formula  space group  case  method  remark  result
LaAg2In2  I4/mmm  -  PET-OMat-S (machine-learned potential)  -  ΔEf -0.30 eV atom⁻¹
ordered RhAl₀.₅In₀.₅  Fm3̄m  1/1 superlattice  DFT-PBEsol  -  electronic DOS in a window of about ±0.4 eV centered on the Fermi energy 0.457 states/eV per atom
PbAt₂  -  free-standing 2D crystal, parallel-stacked bilayer with At directly above non-interfacial At  hybrid DFT (HSE06)  -  electron affinity 3.78 eV
Nb₂Te₂S  C2/m  -  WC  doubtful: it includes the strain energy of another functional's geometry  ΔEf -0.73 eV atom⁻¹
ScRbSeS  Pc  2/2 superlattice  PET-OMAD-S (machine-learned potential)  -  ΔEf -1.68 eV atom⁻¹
CuNiLaNaAs₂  P3m1  1/1 superlattice  hybrid DFT (HSE06)  -  electronic DOS in a window of about ±0.4 eV centered on the Fermi energy 0.320 states/eV per atom; max. Γ phonon freq. (computed cell) 228.0 cm⁻¹
Ca2Sn2AsP  P4mm  -  PET-OMAD-S (machine-learned potential)  -  ΔEf -0.76 eV atom⁻¹
CoVSiGe  Pmm2  1/1 superlattice  HISS  -  mean atomic volume 12.5 Å^3/atom
Co₃NiCa₂Sr₂  Pmm2  1/1 superlattice  BEEF-vdW  doubtful: it includes the strain energy of another functional's geometry  ΔEf 0.16 eV atom⁻¹
AuCsSeS  P2/m  4/4 superlattice  MACE-MPA-0 (machine-learned potential)  -  mean atomic volume 33.4 Å^3/atom
Ba2La2Cu2Se3S3  P-1  2 + 2 superlattice  DFT-PBEsol  -  ΔEf -1.67 eV atom⁻¹
Po₃Bi₂  -  free-standing 2D crystal, bilayer, 180° twist, Po on top of Po  DFT (LDA)  -  valence band maximum below the vacuum level 4.76 eV